DFT results

At the HSE level, TiSn₃O₈ in C222, No. 21 shows a theoretical band gap of 4.03 eV.
According to GGA-PBE, ordered ReSe₁.₅Te₀.₅ in P3m1, No. 156 (at 4 GPa) has a theoretical band gap of 0.00 eV.
According to GGA-PBEsol, CdSnPAs in R3m (-0.8% uniaxial strain along [0001]) has a theoretical band gap of 0.00 eV.
At the HSE06@PBE level, ordered W₀.₇₅Mo₀.₂₅O₃ in P4mm, No. 99 (+2% biaxial strain in the (001) plane) shows a theoretical band gap of 1.77 eV.
According to TPSS, WPBr in P6̄m2, No. 187 has a theoretical band gap of 0.00 eV.
According to r²SCAN, titanium difluoride (TiF₂) in Fm3̄m, No. 225 has a theoretical band gap of 1.22 eV.
According to GGA-PBEsol, ordered RuGe₀.₂Si₀.₈ in R3̄m, No. 166 (+2.4% shear strain between [1-100] and [11-20]) has a theoretical band gap of 0.00 eV.
At the DFT-LDA level, GaIn2PAs2 in P3m1 shows a theoretical band gap of 0.00 eV.
According to DFT-LDA, rutile magnesium fluoride has a theoretical band gap of 7.06 eV. In experiments on it, the band gap is 12.0 eV.
At the HSE level, SrMgO₂ in Pnma, No. 62 shows a theoretical band gap of 5.25 eV.
According to r²SCAN, ordered Sn₀.₅Ge₀.₅Pb₃ in P4̄2m, No. 111 (+1.5% biaxial strain in the (001) plane) has a theoretical band gap of 0.00 eV.
According to LAK, CePd₂Si₂ in I4/mmm, No. 139 has a theoretical band gap of 0.00 eV. In the lab, CePd2Si2 (I4/mmm) shows a band gap of 0 eV (a metal, no gap).